Formula; Symmetry; Case; Theory; Remark; Formation energy [eV]
Y3Si4; Cmcm; neutral Y interstitial, 28-atom cell, Si-rich; DFT-PBEsol; -; 4.68
La3Ti4O12; Amm2; neutral hydrogen interstitial defect, 38-atom cell, from the pure elements; hybrid DFT (HSE06); doubtful: it includes the strain energy of another functional's geometry; 0.75
Y4Ir7Ge6; Im-3m; neutral Ir vacancy (4-fold site), 34-atom cell, from the pure elements; PET-MAD-S 1.6 (machine-learned potential); -; 1.72
Ti7MoCN3; Cm; neutral molybdenum interstitial, 36-atom cell, from the pure elements; PET-OMat-S (machine-learned potential); -; 3.67
MoReS3Se; Cm; neutral sulfur vacancy (site 3 of 6), 24-atom cell, from the pure elements; rVV10; -; 1.66
ScZrP2; R-3m; neutral zirconium vacancy, 52-atom cell, from the pure elements; mBEEF; doubtful: it includes the strain energy of another functional's geometry; 3.74
Tl2PdCuF6; I4/mmm; neutral fluorine vacancy, 30-atom cell, from the pure elements; DFT (r2SCAN); doubtful: it includes the strain energy of another functional's geometry; 2.86
Ga3Al4P6As; R3m; neutral Al-on-Ga antisite (next to 1 As and 3 P), 42-atom cell, from the pure elements; optPBE-vdW; doubtful: it includes the strain energy of another functional's geometry; -0.56
Zr4GaSnN2; P-6m2; neutral antisite zirconium on the gallium sublattice, 32-atom cell, from the pure elements; hybrid DFT (HSE06); doubtful: it includes the strain energy of another functional's geometry; 1.73
Zr2C; P-3m1; neutral zirconium interstitial, 27-atom cell, C-rich; hybrid DFT (HSE06); doubtful: it includes the strain energy of another functional's geometry; 6.48
Sc4In2AlN7; Imm2; neutral N vacancy (site 2 of 7), 28-atom cell, from the pure elements; DFT-PBEsol; -; 2.97
Ni3Zn4; P63/m; neutral nickel vacancy, 28-atom cell, Ni-rich; SevenNet-l3i5 (machine-learned potential); -; 0.70
Ni5AuSn2; Ama2; neutral gold vacancy, 48-atom cell, from the pure elements; hybrid DFT (HSE06); doubtful: it includes the strain energy of another functional's geometry; 0.38
ScZrTi2P2; I4mm; neutral phosphorus vacancy (next to 4 Sc, 4 Ti and 1 Zr), 30-atom cell, from the pure elements; mBEEF; doubtful: it includes the strain energy of another functional's geometry; 4.80
Sb4SSeTe4; -; neutral antimony vacancy (site 2 of 4) in a sheet, 20-atom cell, from the pure elements; revTPSS; doubtful: it includes the strain energy of another functional's geometry; 1.48
Ba2RuAlO6; Fm-3m; neutral oxygen vacancy, 30-atom cell, from the pure elements; DFT-PBEsol; "not the ground state; doubtful: two programs disagree under PBEsol"; 3.63
MgPb3Se2Te2; R3m; neutral lead vacancy (site 2 of 3), 32-atom cell, from the pure elements; MACE-MPA-0 (machine-learned potential); -; 1.15
Ni2VPO7; Cm; neutral nickel vacancy, 33-atom cell, from the pure elements; hybrid DFT (HSE06); -; 5.71
Pb7S2Se2Te3; C2/m; neutral antisite selenium on the sulfur sublattice, 42-atom cell, from the pure elements; PET-OMAD-S (machine-learned potential); -; 0.01
Ca2Pd2Cu4P5; I4/mmm; neutral calcium vacancy, 26-atom cell, from the pure elements; DFT (r2SCAN); -; 3.24
RhTeBr; -; neutral rhodium vacancy in a sheet, 36-atom cell, from the pure elements; hybrid DFT (HSE06); doubtful: it includes the strain energy of another functional's geometry; 2.82
In6TeS2Se3; Cm; neutral sulfur vacancy (site 2 of 2), 36-atom cell, from the pure elements; r2SCAN+D4+SOC; doubtful: it includes the strain energy of another functional's geometry; 2.87
V4InAlC2; P-6m2; neutral Al-on-V antisite (site 2 of 2), 32-atom cell, from the pure elements; r2SCAN+SOC; doubtful: it includes the strain energy of another functional's geometry; 1.37
Ta3Ru2Al; P4/mmm; neutral aluminum vacancy, 24-atom cell, from the pure elements; PET-OMat-S (machine-learned potential); -; 2.76
H2NiSeO5; C2/c; neutral hydrogen vacancy, 36-atom cell, from the pure elements; WC; doubtful: it includes the strain energy of another functional's geometry; 2.04
Nb2MoN3; P-6m2; neutral antisite molybdenum on the niobium sublattice (site 2 of 3), 48-atom cell, from the pure elements; MACE-MPA-0 (machine-learned potential); -; 2.05
Sc2In2GaN5; R3m; neutral scandium vacancy (site 1 of 2), 30-atom cell, from the pure elements; MACE-MPA-0 (machine-learned potential); -; 6.07
RbSbS2; P-1; neutral rubidium vacancy (site 1 of 2), 32-atom cell, from the pure elements; DFT-PBEsol; -; 3.36
CaPd2In7; I4/mmm; neutral indium vacancy (10-fold site), 30-atom cell, from the pure elements; DFT (r2SCAN); -; 1.98
La5Zn2Te; I4/mcm; neutral tellurium interstitial, 32-atom cell, from the pure elements; DFT-PBEsol; doubtful; -1.46
Pt7Ag5; Pmm2; neutral Pt vacancy (site 2 of 5), 36-atom cell, Pt-rich; DFT (r2SCAN); -; 0.86
InGa7As2Sb6; P1; neutral antimony vacancy (site 1 of 6), 32-atom cell, from the pure elements; DFT (r2SCAN); -; 3.09